## ScInAlGaN4 (Cm)
HSE12s results
remark: doubtful: the cell and its end members may not have kept one structure
energy of mixing from ScInAl2N4 and ScInGa2N4 in the Cm structure: 1.446 meV/atom